Zr₆FeMg₅ (space group #71); PET-OMat-S (machine-learned potential); enthalpy of formation: 0.1 eV per atom
antiperovskite Ca₃SnO, -0.75% uniaxial strain along [111]; LDA; strain-induced change in total energy: 0.544 meV atom⁻¹; uniaxial stress (tension positive): -1.001 GPa
CsAs4N3O6 (space group P6/mmm); WC; calculated energy gap: 2.5 eV
CO₂ (carbon dioxide) (space group #62); rVV10; reciprocal of the direction-averaged inverse hole effective mass: 3.660 m₀
SrMgZnF₆ (space group #149), +0.5% biaxial strain in the (0001) plane; HSE06; calculated energy gap: 7.7 eV
Nb4MoSi3C8 (space group P3m1), +1.6% biaxial strain in the (0001) plane, other dimensions held; GGA-PBEsol (remark: doubtful: the average over energy may be far from the value at the Fermi level itself, and can even change the other way); DOS near EF (about ±0.4 eV): 0.466 states/eV per atom
W₂CoAl₃ (space group #166); EAM (force field) (remark: doubtful: it relaxed to a cell whose proportions differ from the given one's by over 8%); atomic volume: 15 A^3/atom
MnCdS₂ (space group #115); HSE06 (remark: not the ground state; doubtful: it includes the strain energy of another functional's geometry); enthalpy of formation: -0.7 eV per atom
Au₂HgSiSe₄ (space group #31); EV93; absorption edge at α = 10 μm⁻¹: 2.056 eV; reflectance (589 nm): 36.19 %; index of refraction at 589 nm: 3.927; extinction coefficient κ (λ = 589 nm): 0.582; index of refraction at 193 nm: 1.801; extinction coefficient κ (λ = 193 nm): 1.771
Ba₂CuOsO₆ (space group #87), -4.5% biaxial strain in the (001) plane; r²SCAN; total magnetic moment per atom: 0.2 μ_B/atom
AuCu3-type uranium trialuminide, +1.5% uniaxial strain along [001]; HSE06 (remark: not the ground state; doubtful; without LO-TO splitting); highest phonon wavenumber at q = 0 (without LO–TO splitting): 265 cm^-1
Au₂CuSb₄ (space group #166); GGA-PBEsol; lowest optical phonon frequency at Γ (imaginary shown as negative): 23.02 cm^-1